Simulation summary

Task: estimate the DFT (r2SCAN) result for Ca2GaAlO5 in Ima2, orthorhombic.
Answer: elastic constant (C11) 242 GPa, elastic constant (C12) 143 GPa, elastic constant (C13) 109 GPa, elastic constant (C22) 249 GPa, elastic constant (C23) 52.8 GPa and elastic constant (C33) 264 GPa

Q: What does r²SCAN with spin–orbit coupling give for electrons in hexagonal antiperovskite Ba3BiN (remark: The undoped crystal's own electrons and holes change the coefficient by 10 μV/K or more up to 10¹⁸ per cm³ at 900 K, and the second set's often at heavier doping and lower temperature too. Those values hang on the gap, and on giving electrons and holes the same relaxation time. r2SCAN usually makes a gap too narrow. HSE06 gives these bands a gap of 0.99 eV)?
A: The Seebeck coefficient at 300 K (doping 1e+18 per cm³) is -447 μV/K, the Seebeck coefficient at 300 K (doping 1e+19 per cm³) is -262 μV/K, the Seebeck coefficient at 300 K (doping 1e+20 per cm³) is -114 μV/K and the Seebeck coefficient at 300 K (doping 1e+21 per cm³) is -49 μV/K.

Task: estimate the DFT (r2SCAN) result for RbGe3NbO9 in P-6c2, hexagonal.
Answer: largest Pockels coefficient 0.89 pm/V, largest n3r 4.67 pm/V and largest n3r over the permittivity along the field 0.55 pm/V

Q: What does r²SCAN+U give for Mg7NiO8 in P4/mmm, tetragonal (absolute temperature 300 K)?
A: The median free path (heat carriers) is 190 nm, the median speed (heat carriers) is 5.8 km/s and the median lifetime (heat carriers) is 36 ps.

Q: What does r²SCAN with spin–orbit coupling give for electrons in K2CdP2O7 in C2/c?
A: The highest power factor over relaxation time (300 K) is 3.0 ×10¹⁰ W/(m K² s), the highest power factor over relaxation time (600 K) is 8.3 ×10¹⁰ W/(m K² s) and the highest power factor over relaxation time (900 K) is 14 ×10¹⁰ W/(m K² s).

Task: estimate the HSE06 with spin–orbit coupling result for BaMg3Sn2 in C2/m, monoclinic.
Answer: undoped conductivity over relaxation time (300 K) 70 ×10¹⁸ per Ω m s, undoped conductivity over relaxation time (600 K) 73 ×10¹⁸ per Ω m s and undoped conductivity over relaxation time (900 K) 77 ×10¹⁸ per Ω m s

Task: estimate the PBEsol with spin–orbit coupling result for Sc4SbTe3 in I4/mmm.
Answer: phonon-limited resistivity at 300 K 38.0 μΩ cm

Task: estimate the DFT (r2SCAN) result for ScOF in P21/c (at 600 K).
Answer: lattice thermal conductivity (a) 3.4 W/(m K), lattice thermal conductivity (b) 3.2 W/(m K) and lattice thermal conductivity (c) 3.8 W/(m K)

Task: estimate the r²SCAN+U and HSE06 result for Fe(BF4)F in C2/c, monoclinic (remark: has imaginary modes).
Answer: static dielectric constant 4.2

Task: estimate the r²SCAN with spin–orbit coupling result for electrons in Y2Ge2O7 in C2/m, monoclinic.
Answer: highest power factor over relaxation time (300 K) 2.8 ×10¹⁰ W/(m K² s), highest power factor over relaxation time (600 K) 7.7 ×10¹⁰ W/(m K² s) and highest power factor over relaxation time (900 K) 14 ×10¹⁰ W/(m K² s)

Task: estimate the DFT (r2SCAN) result for KNbF6 in P42/mcm, tetragonal (remark: has imaginary modes).
Answer: most imaginary phonon frequency -26 cm-1, highest phonon frequency 697 cm-1 and highest longitudinal phonon frequency at gamma 697 cm-1

Q: What does r²SCAN with spin–orbit coupling give for holes in ZnInAlF6 in Imma, orthorhombic (remark: The holes are so heavy that they may hop rather than move in bands, which the calculation assumes)?
A: The Seebeck coefficient at 900 K (doping 1e+18 per cm³) is 826 μV/K, the Seebeck coefficient at 900 K (doping 1e+19 per cm³) is 627 μV/K, the Seebeck coefficient at 900 K (doping 1e+20 per cm³) is 429 μV/K and the Seebeck coefficient at 900 K (doping 1e+21 per cm³) is 228 μV/K.

Q: What does HSE06 with spin–orbit coupling give for electrons in zinc-blende InSb in F-43m?
A: The Seebeck coefficient at 600 K (doping 1e+18 per cm³) is -111 μV/K and the Seebeck coefficient at 600 K (doping 1e+19 per cm³) is -65 μV/K.

Task: estimate the r²SCAN with spin–orbit coupling result for Ba2CdAs2 in Cmc21 (remark: The undoped crystal's own electrons and holes change the coefficient by 10 μV/K or more up to 10¹⁸ per cm³ at 900 K, and the second set's often at heavier doping and lower temperature too. Those values hang on the gap, and on giving electrons and holes the same relaxation time. r2SCAN usually makes a gap too narrow. HSE06 gives these bands a gap of 1.03 eV).
Answer: undoped conductivity over relaxation time (600 K) 0.0013 ×10¹⁸ per Ω m s and undoped conductivity over relaxation time (900 K) 0.031 ×10¹⁸ per Ω m s

Task: estimate the DFT (r2SCAN) result for Ba2CuF6 in Cmce, orthorhombic (absolute temperature 300 K).
Answer: frequency below which heat is carried (50%) 46 cm-1 and frequency below which heat is carried (90%) 255 cm-1

Q: What does r²SCAN+rVV10 give for ordered Hg0.8Cd0.2Te0.2Se0.8 in I-4m2, tetragonal?
A: The formation energy is -0.31 eV per atom.

Task: estimate the DFT (r2SCAN) result for SrNiIn4 in Cmcm, orthorhombic.
Answer: percent change of axes for 1 percent of volume (a) 0.26, percent change of axes for 1 percent of volume (b) 0.38 and percent change of axes for 1 percent of volume (c) 0.35

Q: What does HSE06 with spin–orbit coupling give for holes in Cd4TeSe2S in I-42m?
A: The Seebeck coefficient at 300 K (doping 1e+18 per cm³) is 466 μV/K, the Seebeck coefficient at 300 K (doping 1e+19 per cm³) is 280 μV/K, the Seebeck coefficient at 300 K (doping 1e+20 per cm³) is 135 μV/K and the Seebeck coefficient at 300 K (doping 1e+21 per cm³) is 43 μV/K.

Q: What does DFT (r2SCAN) give for NaMg3Al6Si6O18(BO3)3(OH)4 in R3m, rhombohedral?
A: The elastic constant (C11) is 317 GPa, the elastic constant (C12) is 107 GPa, the elastic constant (C13) is 49.4 GPa, the elastic constant (C33) is 176 GPa, the elastic constant (C44) is 60.7 GPa and the elastic constant (C14) is -11.8 GPa.

Q: What does HSE06 with spin–orbit coupling give for BaAl2As2 in P21/c?
A: The undoped carriers of each sign (900 K) is 1.6e+16 per cm³.

Q: What does DFT (r2SCAN) give for KNdPdO3 in C2/m (remark: 4f levels left out)?
A: The band gap's slope at 300 K (by vibrations at a fixed lattice) is -0.31 meV/K, the band gap's zero point shift (by vibrations at a fixed lattice) is -302 meV and the band gap's shift at 300 K (by vibrations at a fixed lattice) is -351 meV.

Q: What does r²SCAN with spin–orbit coupling give for electrons in LuScO3 in P63/mmc, hexagonal?
A: The highest power factor over relaxation time (300 K) is 19 ×10¹⁰ W/(m K² s), the highest power factor over relaxation time (600 K) is 38 ×10¹⁰ W/(m K² s) and the highest power factor over relaxation time (900 K) is 57 ×10¹⁰ W/(m K² s).

Task: estimate the DFT (r2SCAN) result for Ca2Nb2O7 in P21 (at 600 K).
Answer: lattice thermal conductivity 1.8 W/(m K), isotopically pure lattice thermal conductivity 1.8 W/(m K), lattice thermal conductivity in 100 nm grains 1.7 W/(m K), lattice thermal diffusivity 0.58 mm²/s, isochoric heat capacity 3.02 MJ/(m³ K) and heat capacity weighted anharmonic linewidth percent of frequency 6.5

Q: What does r²SCAN and HSE06 give for Ca3Cu3(AsO4)4 in P21/c?
A: The strongest infrared line is 792 cm-1, the strongest infrared line's intensity is 964 km/mol, the total infrared intensity is 14082 km/mol and the highest polar longitudinal frequency is 936 cm-1.